According to r2SCAN, a niobium–tin defect pair (Nb_Hf–Sn_Hf) in monoclinic hafnium dioxide (q = +1) has a net atomic charge from Bader analysis for one O atom 1.1 Å from the center of the defect of -1.25 e, a net atomic charge from Bader analysis for one O atom 1.5 Å from the center of the defect of -1.28 e, a net atomic charge from Bader analysis for one O atom 2.5 Å from the center of the defect of -1.22 e, a net atomic charge from Bader analysis for one O atom 2.6 Å from the center of the defect of -1.33 e, a mean Bader charge per atom for 2 O atoms lying 2.8 Å from the defect center of -1.33 e and a net atomic charge from Bader analysis for one O atom 3.0 Å from the center of the defect of -1.24 e.